Calculated properties

| compound | case | theory | remark | result |
|---|---|---|---|---|
| substitutional Ir at the Ni site 1.7 Å below the Ni/Si-terminated NiSi(111) surface | unit cell with b < a < c | RPBE on rescaled rev-vdW-DF2 geometries | the same calculation in rev-vdW-DF2 missed its lab check on pure metals | E_sub (Ir from Ir(s), Ni to FM Ni(s)) -0.50 eV; energy of segregation from the corresponding site 4.0 Å deep to this site (negative if favorable) -0.10 eV |
| Br in place of one Si atom 2.5 Å below the Si-terminated tetragonal MoSi2(112) surface | - | BEEF-vdW on rescaled rev-vdW-DF2 geometries | the same calculation in rev-vdW-DF2 missed its lab check on pure metals | E_sub (Br from HBr(g) − ½H2(g), Si to Si(s)) 3.89 eV; energy of segregation from the corresponding site 4.4 Å deep to this site (negative if favorable) -0.13 eV |